Calculated properties

Calculations on RbCdInBr₆ (space group P312) with B3PW91 yield a mean atomic volume of 38.5 Å³/atom. With r2SCAN meta-GGA, we obtain for Zn₂Mg₂SeTe₃ (space group R3m) (-1% uniaxial deformation along [11-20]) a mean atomic volume of 29.2 Å³/atom. Calculations on ordered HgS₀.₂Se₀.₈ (space group R3m) with r2SCAN meta-GGA yield a mean atomic volume of 28.8 Å³/atom. With PET-OMat-S (machine-learned potential), we obtain for RuIrCu (space group P4/nmm) a mean atomic volume of 13.5 Å³/atom. With r2SCAN+D3(BJ), we obtain for WTiMoS₆ (space group P3m1) a mean atomic volume of 18.2 Å³/atom. Calculations on InGa₂As₃ (space group P6₃mc) with r2SCAN meta-GGA yield a mean atomic volume of 24.6 Å³/atom. With SOGGA, we obtain for Au₂Ag₃ (space group C2/m) a mean atomic volume of 16.5 Å³/atom. With DFT-LDA, we obtain for Cs₂SICl₃Br₂ (space group Fmm2) a mean atomic volume of 30.2 Å³/atom.